Simulation summary

orthorhombic HfP₂S₆ (Fdd2, orthorhombic), -1% isotropic strain within the (001) plane by PBEsol → hole conductivity effective mass (directional harmonic mean) 1.455 m0, E(ε) − E(0) 0.410 meV per atom, mean in-plane stress (negative in compression) -0.170 GPa
trigonal Cu₂Hg (P3̄m1, trigonal) by LDA (remark: doubtful) → avg. Fermi velocity vF 9.881 10⁵ m/s
BrCsI₂Sn perovskite (P4/mmm, tetragonal), +1.5% isotropic strain within the (001) plane by PET-OMAD-S (machine-learned potential) → volume per atom 44.4 Å³/atom
tetragonal As₃RbZn₄ (P4/mmm, tetragonal), ε_[110] = +0.8%, uniaxial by CHGNet 0.3.0+D3(BJ) (machine-learned potential) → E(ε) − E(0) 0.106 meV per atom, uniaxial stress (+ tensile, − compressive) 0.168 GPa
B2 PtAl (Pm-3m) by PET-MAD-S 1.6 (machine-learned potential) → volume per atom 14.5 Å³/atom
trigonal LaO₃Ti (P3̄m1, trigonal) by HSE06 → highest spin magnetic moment among all atomic sites 0.965 Bohr magnetons [measured: LaO3Ti (Pnma): ordered moment 0.45 μB (for Ti, 10 K, G-type antiferromagnet, powder neutron diffraction)]
rhombohedral CMoNTi (R3m, rhombohedral) by PBEsol → DOS near EF (about ±0.2 eV) 0.389 states/eV per atom, avg. Fermi velocity vF 5.315 10⁵ m/s
monoclinic GeIrPtSi (P2₁/m, monoclinic), ε_[010] = -4.5%, uniaxial by PBE → DOS near EF (about ±0.2 eV) 0.206 states/eV per atom
rhombohedral Fe₄SnW₂Zn (R3̄m, rhombohedral), spin polarization neglected by PBE → a-axis length 4.177 Å, unit-cell parameter c 21.10 Å, mass per unit volume 12.12 g/cm³, average nearest-neighbor distance 2.507 Å
tetragonal O₁₂SW₃ (P4mm, tetragonal), at 4 GPa by PBE0@PBE → calculated minimum direct energy gap 3.078 eV
orthorhombic Ge₂HfSi₂Ti₃ (Pmmm, orthorhombic) by PET-OMat-S (machine-learned potential) (remark: without LO-TO splitting) → ω_max(Γ) 334 cm-1
orthorhombic HfP₄W₂Zr (Pmm2, orthorhombic), -0.75% isotropic strain within the (010) plane by r2SCAN → volume per atom 16.0 Å³/atom
orthorhombic ordered Sn₀.₂Si₀.₃Ge₀.₅ (Imm2, orthorhombic), +2% biaxial strain in (001), no Poisson relaxation by PET-OMAD-S (machine-learned potential) → E(ε) − E(0) 8.161 meV per atom, mean in-plane stress (negative in compression) 2.618 GPa
cubic Cr₂F₆KTl (Fm3̄m, cubic) by r2SCAN0 → highest spin magnetic moment among all atomic sites 3.852 Bohr magnetons
monoclinic GeSSeSn (Pm, monoclinic), +3% isotropic strain within the (001) plane by r2SCAN+rVV10 → volume per atom 25.3 Å³/atom
trigonal HgMg₃S₂Se₂ (P3m1, trigonal), -1% isotropic strain within the (112̄0) plane by LDA → E(ε) − E(0) 1.048 meV per atom, mean in-plane stress (negative in compression) -0.664 GPa